Computed values

NiHgF3 [Pm-3m], spins ferromagnetic
functional: SCAN
net spin moment: 0.39 μ_B/atom

CeYCo$_{6}$B$_{4}$ [P6/mmm]
functional: MACE-MPA-0 (machine-learned potential)
atomic volume: 10.9 Å3/atom

Ag2BiPO6 [R3], -1.2% uniaxial strain along [0001]
functional: LDA
lattice constant a: 5.281 Å
c-axis lattice parameter: 14.92 Å
density: 7.628 g/cm^3
nearest-neighbor distance averaged over all atoms: 1.864 Å
shortest Ag–neighbor distance in the first coordination shell: 2.197 Å
longest Ag bond length in the first coordination shell: 2.404 Å

Pt$_{2}$BeGa [Fm$\bar{3}$m]
functional: optB88-vdW
calculated bandgap energy: 0.00 eV

TiZrCN [P4/mmm], -1.5% uniaxial strain along [100]
functional: PBEsol
atomic volume: 11.0 Å3/atom

rock-salt LaP [Fm$\bar{3}$m]
functional: PBE
density: 5.100 g/cm^3
nearest-neighbor distance averaged over all atoms: 3.024 Å
lattice constant a: 6.048 Å
mean distance d$_{avg}$ of the 6 nearest atoms from the P site: 3.024 Å
experiment: density 5.22 g/cm³, a = 6.02 Å (cubic)

NbWS4 [Cmmm]
functional: PBEsol
calculated bandgap energy: 0.00 eV

IrRhAl$_{2}$ [P4/mmm], -1% biaxial strain in the (001) plane
functional: r²SCAN
remark: without LO-TO splitting
highest-frequency Γ mode without LO–TO splitting: 437 1/cm

RuCoB$_{2}$ [P2$_{1}$/m]
functional: SCAN
enthalpy of formation: -0.23 eV/atom

WTe$_{2}$, sheet, +0.75% biaxial strain in its plane
functional: LDA
hole effective mass m$_{h}$* harmonically averaged over directions: 0.406 m_0

ordered NiSi$_{0.25}$Ge$_{0.75}$ [Pm], +1% biaxial strain in the (100) plane
functional: PBE
remark: doubtful
E(ε) − E(0): 1.688 meV per atom

InGaO$_{3}$ [R$\bar{3}$]
functional: GW (G0W0@PBE)
calculated E$_{g}$^dir: 3.278 eV
experiment: InGaO3 (β-Ga2O3 type, C2/m): band gap 3.3 eV (approximate)